rhombohedral CsGeBr3 (R3m) by HSE06 hybrid DFT => calculated largest eigenvalue gap in the neighborhood of the Fermi level 1.115 eV, calculated HOMO-LUMO energy gap ΔEHL 1.115 eV